Zr3FeGa3 (C2/m, No. 12) / r2SCAN / E_f -0.6 eV per atom
SrSc(BO3)2 (R-3, No. 148) / r2SCAN / E_f -2.9 eV per atom
WCrP2 (Imm2, No. 44) / r2SCAN / E_f -0.4 eV per atom
Mo2Fe3Si (P6_3/mmc, No. 194) / r2SCAN / E_f -0.2 eV per atom
Ba2CaAg3Sb4 (P-4m2, No. 115) / r2SCAN+rVV10 / E_f -0.8 eV per atom
LaRhZn2 (Cmcm, No. 63) / r2SCAN / E_f -0.6 eV per atom
LaNi2Sn (Pnma) / r2SCAN / E_f -0.5 eV per atom
RbAg5S3 (P-62c) / r2SCAN / E_f -0.4 eV per atom
La5BiTe5 (C2/m, No. 12) / r2SCAN+rVV10 / E_f -1.7 eV per atom
RbCuPdS5 (P2_1/m, No. 11) / r2SCAN / E_f -0.5 eV per atom
Y4SnSe2 (Cmcm, No. 63) / r2SCAN+rVV10 / E_f -1.5 eV per atom
ZnMn2O8 (P-3, No. 147) / r2SCAN+rVV10 / E_f -1.2 eV per atom
La2Ni2Zn (Cmmm) / r2SCAN / E_f -0.3 eV per atom
BaAg2AlF8 (P-1, No. 2) / r2SCAN / E_f -2.8 eV per atom
Sr2PtSn6 (P-3m1, No. 164) / r2SCAN / E_f -0.5 eV per atom
Ce2Fe2O3S2 (I4/mmm) / r2SCAN / E_f -2.3 eV per atom
Zr2Au2InAl (Pm, No. 6) / r2SCAN / E_f -0.6 eV per atom
Ca2Au3Ga4Al (P-4m2, No. 115) / r2SCAN / E_f -0.6 eV per atom
C9H8O (P2_1/c, No. 14) / r2SCAN+rVV10 / E_f -0.1 eV per atom
HfZrGe (I4/mmm, No. 139) / r2SCAN / E_f -0.7 eV per atom
SmO(OH) (P2_1/m, No. 11) / r2SCAN / E_f -2.8 eV per atom
Sc5Co2Sn (I4/mcm, No. 140) / r2SCAN / E_f -0.3 eV per atom
Y4PdAl12 (Im-3m, No. 229) / r2SCAN / E_f -0.6 eV per atom
NaCaF3 (Pnma, No. 62) / r2SCAN / E_f -3.7 eV per atom